Computed values

MnAl2 (P4/mmm) | WC | calculated Eg: 0.00 eV